## beta-gallium sesquioxide (C2/m), complex formed by fluorine at the oxygen position and a vacancy on the gallium sublattice, charge 0, spin 1, on the Ga site with 4 O at a mean 1.84 Å and the O site with 3 Ga at a mean 1.91 Å, about C1 symmetry, nucleus: Ga with 4 O at 1.83 to 1.87 Å, 3.53 Å from the atom with the most spin
DD-PBE0 on HSE06 geometries results
remark: the isotropic part lacks core polarization
isotropic hyperfine parameter a(⁶⁹Ga): -26.1 MHz
⁶⁹Ga anisotropic hyperfine parameter b (A∥ = a + 2b): 0.56 MHz

## InGaZnO4 (P2/m), Mn on Ga's site, Ga and Zn ordered in rows, charge 0, spin 2, about Cs symmetry, nucleus: Ga with 5 O at 1.90 to 2.08 Å, 3.03 Å from the atom with the most spin
DD-PBE0 on HSE06 geometries results
remark: the isotropic part lacks core polarization
isotropic hyperfine parameter a(⁶⁹Ga): 15.7 MHz
⁶⁹Ga anisotropic hyperfine parameter b (A∥ = a + 2b): 0.98 MHz

## gallium mononitride, titanium at the gallium position, charge 0, spin 1/2, about Cs symmetry, nucleus: Ga with 4 N at 1.94 to 1.95 Å, 3.2 Å from the atom with the most spin, mean of 2 alike
HSE results
remark: the isotropic part lacks core polarization
isotropic hyperfine parameter a(⁶⁹Ga): 51.9 MHz
⁶⁹Ga anisotropic hyperfine parameter b (A∥ = a + 2b): 2.05 MHz